Calculated properties

SrCaHgAs2(110) (space group Cmc21, orthorhombic) (12.7 Å thin film) was studied in HSE06 hybrid DFT, where its mean nearest-neighbor separation equals 2.796 Å, its extent of the slab's atomic coordinates along the surface normal equals 11.91 Å and its min. internuclear distance equals 2.597 Å.
HgZnTe2 (space group Pmn21, orthorhombic) was studied in PBE0+SOC, where its calculated largest spacing between adjacent energy levels near the Fermi level equals 1.189 eV and its calculated HOMO-LUMO gap equals 1.189 eV.
Within vdW-DF2, Cd2ZnTe3(010) (space group Cc, monoclinic) (20.2 Å thin film) is found to have a calculated band gap Eg of 0.90 eV.
V_{Al}× (site 1 of 2) in IrCoNi2Al4 (space group I4mm, tetragonal) (supercell size: 32 atoms, reference: pure elements) was studied in mBEEF (remark: doubtful: it includes the strain energy of another functional's geometry), where its defect formation energy equals 2.98 eV.